First-principles data

[rev-vdW-DF2] reaction Sc(N(CH3)2)3(g) + 3 Al(CH3)3(g) → Al3Sc(s) + 3 CH3NCH2(g) + 3 C2H6(g) + 3 CH4(g) (remark: this method missed its lab check, putting depositions too far uphill): electronic reaction energy = -1.26 eV, reaction free energy with each gas at 1 bar (200 °C) = -3.42 eV, reaction free energy with each gas at 1 bar (300 °C) = -3.87 eV, reaction free energy with each gas at 1 bar (400 °C) = -4.31 eV
[RPBE//rev-vdW-DF2] reaction 3 Ni(CH2CHCH2)2(g) + H2(g) + SiH4(g) → Ni3Si(s) + 6 CH3CHCH2(g) (remark: this method missed its lab check, putting depositions too far uphill): electronic reaction energy = -6.77 eV, reaction free energy with each gas at 1 bar (200 °C) = -7.51 eV, reaction free energy with each gas at 1 bar (300 °C) = -7.77 eV, reaction free energy with each gas at 1 bar (400 °C) = -8.01 eV
[r2SCAN+rVV10//rev-vdW-DF2] reaction Ru(Me-amd)2(CO)2(g) + 6 Al(CH3)3(g) → RuAl6(s) + 2 CH3CHNCH3(g) + CH2NH(g) + HCN(g) + 2 CO(g) + 18 CH3(g), Me-amd: N,N'-dimethylacetamidinate (remark: this method missed its lab check, putting depositions too far uphill): electronic reaction energy = 32.07 eV, reaction free energy with each gas at 1 bar (200 °C) = 19.11 eV, reaction free energy with each gas at 1 bar (300 °C) = 16.81 eV, reaction free energy with each gas at 1 bar (400 °C) = 14.54 eV
[r2SCAN+rVV10//rev-vdW-DF2] the reaction IrH(PF3)4(g) + Al(C2H5)3(g) → IrAl(s) + 4 PF3(g) + 3 C2H4(g) + 2 H2(g) (remark: this method missed its lab check, putting depositions too far uphill): electronic reaction energy = 3.97 eV, reaction free energy with each gas at 1 bar (200 °C) = -1.42 eV, reaction free energy with each gas at 1 bar (300 °C) = -2.39 eV, reaction free energy with each gas at 1 bar (400 °C) = -3.35 eV
[rev-vdW-DF2] the reaction Ti(N(CH3)2)4(g) + 3 Al(CH3)3(g) → Al3Ti(s) + 4 CH3NCH2(g) + 5/2 C2H6(g) + 4 CH4(g) (remark: this method missed its lab check, putting depositions too far uphill): electronic reaction energy = 0.77 eV, reaction free energy with each gas at 1 bar (200 °C) = -2.62 eV, reaction free energy with each gas at 1 bar (300 °C) = -3.30 eV, reaction free energy with each gas at 1 bar (400 °C) = -3.95 eV
[rev-vdW-DF2] the reaction NbF5(g) + 13/4 SiH4(g) → NbSi2(s) + 5/4 SiF4(g) + 13/2 H2(g) (remark: this method missed its lab check, putting depositions too far uphill): electronic reaction energy = -3.77 eV, reaction free energy with each gas at 1 bar (200 °C) = -5.41 eV, reaction free energy with each gas at 1 bar (300 °C) = -5.72 eV, reaction free energy with each gas at 1 bar (400 °C) = -6.04 eV
[rev-vdW-DF2] the reaction MoO2F2(g) + 2 NH3(g) → Mo(s) + N2(g) + 2 H2O(g) + 2 HF(g) (remark: this method missed its lab check, putting depositions too far uphill): electronic reaction energy = 2.11 eV, reaction free energy with each gas at 1 bar (200 °C) = 0.74 eV, reaction free energy with each gas at 1 bar (300 °C) = 0.48 eV, reaction free energy with each gas at 1 bar (400 °C) = 0.22 eV
[optB88-vdW//rev-vdW-DF2] the reaction 5/3 WSi2(s) + W(CH3)6(g) → 10/3 SiC(s) + 8/3 WC(s) + 9 H2(g) (remark: this method missed its lab check, putting depositions too far uphill): electronic reaction energy = -2.98 eV, reaction free energy with each gas at 1 bar (200 °C) = -8.64 eV, reaction free energy with each gas at 1 bar (300 °C) = -9.47 eV, reaction free energy with each gas at 1 bar (400 °C) = -10.31 eV
[optB88-vdW//rev-vdW-DF2] the reaction Ti(N(CH3)2)2Cl2(g) + 3 SiH2I2(g) → TiSi2(s) + 2 CH3NCH2(g) + SiCl2(g) + 4 H2(g) + 6 I(g) (remark: this method missed its lab check, putting depositions too far uphill): electronic reaction energy = 14.98 eV, reaction free energy with each gas at 1 bar (200 °C) = 9.73 eV, reaction free energy with each gas at 1 bar (300 °C) = 8.73 eV, reaction free energy with each gas at 1 bar (400 °C) = 7.73 eV
[RPBE//rev-vdW-DF2] reaction Co(acac)3(g) + SiH3N(CH3)2(g) → CoSi(s) + 2 CH2CCHCCH(g) + HCN(g) + 6 CO(g) + 21/2 H2(g), acac: acetylacetonate (remark: this method missed its lab check, putting depositions too far uphill): electronic reaction energy = 16.42 eV, reaction free energy with each gas at 1 bar (200 °C) = 1.60 eV, reaction free energy with each gas at 1 bar (300 °C) = -0.93 eV, reaction free energy with each gas at 1 bar (400 °C) = -3.47 eV
[optB88-vdW//rev-vdW-DF2] the reaction Rh(EtCp)(chd)(g) + 26 HCOOH(g) → Rh(s) + 39 CO(g) + 43/2 H2(g) + 13 H2O(g), chd: 1,3-cyclohexadiene (remark: this method missed its lab check, putting depositions too far uphill): electronic reaction energy = 39.37 eV, reaction free energy with each gas at 1 bar (200 °C) = 1.20 eV, reaction free energy with each gas at 1 bar (300 °C) = -5.38 eV, reaction free energy with each gas at 1 bar (400 °C) = -11.97 eV
[rev-vdW-DF2] reaction Ru(acac)2(CO)2(g) + 8/3 SiH2I2(g) → RuSi(s) + SiI4(g) + 2 CH3CHO(g) + 4/3 CH3CCH(g) + 2/3 SiI2(g) + 4 CO(g) + 3 H2(g), acac: acetylacetonate (remark: this method missed its lab check, putting depositions too far uphill): electronic reaction energy = 7.59 eV, reaction free energy with each gas at 1 bar (200 °C) = 0.93 eV, reaction free energy with each gas at 1 bar (300 °C) = -0.30 eV, reaction free energy with each gas at 1 bar (400 °C) = -1.53 eV
[RPBE//rev-vdW-DF2] reaction Ni(acac)2(g) + 2 Al(CH3)3(g) → Ni(s) + 2 Al(acac)(CH3)2(g) + C2H2(g) + 2 H2(g), acac: acetylacetonate (remark: this method missed its lab check, putting depositions too far uphill): electronic reaction energy = -0.94 eV, reaction free energy with each gas at 1 bar (200 °C) = -2.28 eV, reaction free energy with each gas at 1 bar (300 °C) = -2.48 eV, reaction free energy with each gas at 1 bar (400 °C) = -2.69 eV
[RPBE//rev-vdW-DF2] reaction 13/15 Al3Ta(s) + TaCl5(g) → 14/15 Ta2Al(s) + 5/6 [AlCl3]2(g) (remark: this method missed its lab check, putting depositions too far uphill): electronic reaction energy = -1.46 eV, reaction free energy with each gas at 1 bar (200 °C) = -1.38 eV, reaction free energy with each gas at 1 bar (300 °C) = -1.37 eV, reaction free energy with each gas at 1 bar (400 °C) = -1.36 eV
[rev-vdW-DF2] reaction 6 Al3Ti(s) + Al(C2H5)3(g) → 6 TiC(s) + 19 Al(s) + 15/2 H2(g) (remark: this method missed its lab check, putting depositions too far uphill): electronic reaction energy = -0.01 eV, reaction free energy with each gas at 1 bar (200 °C) = -5.24 eV, reaction free energy with each gas at 1 bar (300 °C) = -5.99 eV, reaction free energy with each gas at 1 bar (400 °C) = -6.75 eV
[optB88-vdW//rev-vdW-DF2] reaction Mo(PF3)6(g) + 4 SiH3Cl(g) → MoSi2(s) + 6 PF3(g) + 2 SiCl2(g) + 6 H2(g) (remark: this method missed its lab check, putting depositions too far uphill): electronic reaction energy = 4.42 eV, reaction free energy with each gas at 1 bar (200 °C) = -2.37 eV, reaction free energy with each gas at 1 bar (300 °C) = -3.63 eV, reaction free energy with each gas at 1 bar (400 °C) = -4.89 eV
[optB88-vdW//rev-vdW-DF2] reaction 3/2 RhSi(s) + Rh(CH2CHCH2)3(g) → 1/2 Rh5Si3(s) + 21/4 C(s) + 15/4 CH4(g) (remark: this method missed its lab check, putting depositions too far uphill): electronic reaction energy = -5.79 eV, reaction free energy with each gas at 1 bar (200 °C) = -7.53 eV, reaction free energy with each gas at 1 bar (300 °C) = -7.86 eV, reaction free energy with each gas at 1 bar (400 °C) = -8.18 eV
[rev-vdW-DF2] reaction Ni(acac)2(g) + 3/2 [Al(N(CH3)2)3]2(g) → NiAl(s) + 2 Al(N(CH3)2)2(acac)(g) + 5 CH3NCH2(g) + 5/2 H2(g), acac: acetylacetonate (remark: this method missed its lab check, putting depositions too far uphill): electronic reaction energy = 4.60 eV, reaction free energy with each gas at 1 bar (200 °C) = -1.86 eV, reaction free energy with each gas at 1 bar (300 °C) = -3.00 eV, reaction free energy with each gas at 1 bar (400 °C) = -4.14 eV
[RPBE//rev-vdW-DF2] reaction of gaseous TaF5 with 13/2 SiH3Cl(g) to give solid TaSi2, 5/4 SiF4(g), 13/4 SiH2Cl2(g) and 13/2 H2(g) (remark: this method missed its lab check, putting depositions too far uphill): electronic reaction energy = -2.08 eV, reaction free energy with each gas at 1 bar (200 °C) = -3.61 eV, reaction free energy with each gas at 1 bar (300 °C) = -3.89 eV, reaction free energy with each gas at 1 bar (400 °C) = -4.18 eV
[RPBE//rev-vdW-DF2] the reaction Ru(CH2CHCHCH2)(PhEt)(g) + 24 H2O(g) → Ru(s) + 12 CO2(g) + 32 H2(g), PhEt: ethylbenzene (remark: this method missed its lab check, putting depositions too far uphill): electronic reaction energy = 9.61 eV, reaction free energy with each gas at 1 bar (200 °C) = -5.69 eV, reaction free energy with each gas at 1 bar (300 °C) = -7.70 eV, reaction free energy with each gas at 1 bar (400 °C) = -9.80 eV
[optB88-vdW//rev-vdW-DF2] reaction Ir(acac)3(g) + 9/2 H2(g) → Ir(s) + 3 CH3CHCH2(g) + 3 CH2CO(g) + 3 H2O(g), acac: acetylacetonate (remark: this method missed its lab check, putting depositions too far uphill): electronic reaction energy = 3.06 eV, reaction free energy with each gas at 1 bar (200 °C) = -0.52 eV, reaction free energy with each gas at 1 bar (300 °C) = -1.31 eV, reaction free energy with each gas at 1 bar (400 °C) = -2.07 eV
[r2SCAN+rVV10//rev-vdW-DF2] the reaction WCl5(g) + 9/4 Si2H6(g) → WSi2(s) + 5/2 SiCl2(g) + 27/4 H2(g) (remark: this method missed its lab check, putting depositions too far uphill): electronic reaction energy = -0.66 eV, reaction free energy with each gas at 1 bar (200 °C) = -4.26 eV, reaction free energy with each gas at 1 bar (300 °C) = -4.92 eV, reaction free energy with each gas at 1 bar (400 °C) = -5.60 eV
[optB88-vdW//rev-vdW-DF2] the reaction Ni(CH2CHCH2)2(g) + 3 AlH(CH3)2(g) → NiAl3(s) + 6 C2H2(g) + 19/2 H2(g) (remark: this method missed its lab check, putting depositions too far uphill): electronic reaction energy = 12.76 eV, reaction free energy with each gas at 1 bar (200 °C) = 4.67 eV, reaction free energy with each gas at 1 bar (300 °C) = 3.32 eV, reaction free energy with each gas at 1 bar (400 °C) = 1.96 eV
[rev-vdW-DF2] reaction 12/7 Ni2Si(s) + NiCp2(g) → 1/7 Ni31Si12(s) + 15/2 C(s) + 5/2 CH4(g) (remark: this method missed its lab check, putting depositions too far uphill): electronic reaction energy = -5.71 eV, reaction free energy with each gas at 1 bar (200 °C) = -6.38 eV, reaction free energy with each gas at 1 bar (300 °C) = -6.51 eV, reaction free energy with each gas at 1 bar (400 °C) = -6.63 eV